Compound, Symmetry, Case, Functional, Remark, Work function φ [eV]
Ni2ScGe2(100) slab, "I4/mmm, tetragonal", 5.8 Å film, BEEF-vdW, -, 4.47
Zn5Pd(10-10) slab, "P-62m, hexagonal", 4.1 Å film, PBEsol, -, 3.90
SnCuPd4(010) slab, "C2/m, monoclinic", 8.6 Å film, PBEsol, -, 4.57
MnPd2Ga, I4/mmm, "(100) surface, 4.0 Å film", PBEsol, -, 4.42
NiSrSi2, -, "(11-20)-oriented slab, about 10 Å thick (on the ordered crystal's own axes), with Pd for the outermost Ni", r2SCAN, -, 3.45
CoCuAl5, R3m, "(11-20) surface, 7.0 Å film", optPBE-vdW, -, 4.31
AlCoRh2, -, "(11-20)-oriented slab, about 8 Å thick", PBEsol, -, 4.50
TiSi, Cmmm, "(010) surface, 10.3 Å film", r2SCAN+rVV10, -, 3.69
Al2ScSi(100) slab, "I-4m2, tetragonal", 7.7 Å film, HSE06, -, 3.81
GaAg2SrS4, -, "(100)-oriented slab, about 10 Å thick (on the ordered crystal's own axes), with O for the outermost S", PBEsol, -, 5.17
HfGe2BiO8, -, "(100) film, about 10 Å thick", HISS, -, 7.63
Ir5Mo(010) slab, "C2/m, monoclinic", 7.7 Å film, r2SCAN, -, 5.23
Rb2NbF2Br4, C2/m, "(110) surface, 11.9 Å film", v2-sregTM, "doubtful: a missing or small moment may come from starting with too little spin, or none", 4.24
Ni6Pt5V(001) slab, "Immm, orthorhombic", 5.6 Å film, r2SCAN, doubtful, 5.12
Au3V2(110) slab, "P4/nmm, tetragonal", 7.0 Å film, PBEsol, not the ground state; doubtful, 4.83
PdNbTi2(110) slab, "P4/mmm, tetragonal", 4.5 Å film, r2SCAN+SOC, -, 4.20